DFT results

Q: What does GGA-PBEsol give for PdRhCo3 in Cmmm?
A: The formation energy referenced to the I4/mmm phases of Rh2Co3 and Pd2Co3 is 32.20 meV per atom, the Poisson's ratio νH in the Hill approximation is 0.299, the polycrystalline longitudinal sound velocity is 5.934 km/s, the isotropic aggregate VS is 3.176 km/s and the Debye temperature from elastic wave velocities is 461.0 K.